formula; symmetry; system; method; surface formation energy [J m-2]
La4Ni3O10; Cmce; (001) surface, ending in half a plane of O over O; r2SCAN; 1.29
praseodymium uranium selenide (Pr2USe5); No. 62; (100) surface, terminated by a half-occupied layer of Se, with U beneath; r2SCAN+rVV10; 0.91
Ruddlesden-Popper Sr3Fe2O6; -; (103) surface, Sr-terminated, with 2 O beneath; r2SCAN+U; 1.18
magnesium vanadium oxide (Mg4VO5); No. 87; (110) surface, MgO-terminated, with MgO and VO beneath; r2SCAN+U; 1.85
Sc2CoAl4Ge2; I4/mmm; (103) surface, ending in Sc over Al; r2SCAN; 1.63
SrSi(AsO4)2; No. 12; (001) surface, terminated by a half-occupied layer of Sr, with O beneath; r2SCAN; 0.83
BaSiN2; No. 64; (041) surface, Ba-terminated, with N and SiN beneath; r2SCAN; 0.90
ilmenite-type MgSnO3; R-3; (10-14) surface, ending in half a plane of O over 2 O and MgSn; r2SCAN; 1.31
barium strontium titanium oxide (Ba3SrTi4O12); No. 107; (100) surface, terminated by a half-occupied layer of Ti4O8, with Ba3SrO4 beneath; r2SCAN; 1.23
barium nickel fluoride (Ba2NiF6); No. 139; (103) surface, terminated by a half-occupied layer of F, with F and F beneath; r2SCAN+U; 0.52
BeB2C2; Pmmn; (231) surface, ending in BeB4 over BeC4 and BeB4; r2SCAN; 2.65
indium telluride chloride; No. 14; (010) surface, Cl-terminated, with In beneath; r2SCAN+rVV10; 0.35